Calculated properties

compound; space group; system; method; remark; result
Ta4NbW; P4/mmm, no. 123; (101) surface plane, film 9.3 angstroms in thickness; r2SCAN; -; surface energy 2.96 J/m2
MnFe2Ni; P-6m2, no. 187; neutral Mn vacancy, 36 atoms/cell; N12; doubtful; total magnetization of the cell 74.68 μ_B
PbO2; C2/m; -; LDA; -; average DOS within approximately ±0.2 eV of the Fermi level 0.125 states/eV per atom
ordered Cs0.5NaLi1.5Bi; P3m1, no. 156; -; PET-MAD-S 1.6+D3(BJ) (machine-learned potential); -; "stiffness matrix element C44 3.54 GPa; largest normal-mode wavenumber at the simulation cell's Brillouin-zone center 392.4 cm⁻¹; mixing energy relative to CsNa5Bi2 and CsLi5Bi2 in the P3m1 structure 32.43 meV/atom; Hill-averaged Poisson ratio 0.264"
MgLa2Co2; Immm, no. 71; (010) surface plane, film 8.6 angstroms in thickness; r2SCAN+rVV10; -; work function 3.36 eV
Y2ScN3; P-3m1, no. 164; -; r2SCAN; -; "theoretical maximum gap around the Fermi energy 0.456 eV; theoretical energy gap between occupied and unoccupied states 0.456 eV"
Sr4Ca3; -; (110) film, about 10 Å thick ({110} on the underlying cubic axes), with Sc for the outermost Ca; HSE06; -; work function 2.66 eV
CaAuSb; P63mc, no. 186; (11-20) surface plane, film 4.6 angstroms in thickness; AM05; -; surface energy 0.89 J/m2
CuHg2GaTe2S2; C2, no. 5; -; r2SCANh; -; theoretical band gap 0.70 eV
VHfTaC3; I4mm, no. 107; (110) surface plane, film 8.8 angstroms in thickness; PBEsol; -; surface energy 1.48 J/m2
Sc4FeRh3; I4/mmm, no. 139; neutral Sc vacancy, 32-atom supercell, elemental reference states; r2SCAN+rVV10; doubtful: the cells may be in different spin or electronic states, so their differences needn't come from the stated change; E_form 3.37 eV
TiNiSi; P-62m, no. 189; (10-10) surface plane, film 5.2 angstroms in thickness; HISS; -; work function 3.47 eV
Ba2CoN2; -; film, in (001) orientation,, thickness ≈ 13 Å, indices referred to the ordered cell, C substituted for the outermost N; r2SCAN; -; ionization potential (IP) 2.23 eV
ordered Ta2Ge0.5Si0.5; -; film, in (101) orientation,, about 8 Å thick, with lead in place of the outermost germanium; r2SCAN; -; work function 4.08 eV
MoI3 (molybdenum triiodide); Pmmn, no. 59; Se replacing I (site 2 of 4), 1 in every 24 substituted; N12; doubtful: the cell may not be fully relaxed; maximum local spin moment 1.888 μ_B
4H-silver; -; -; BEEF-vdW; -; average DOS within approximately ±0.4 eV of the Fermi level 0.274 states/eV per atom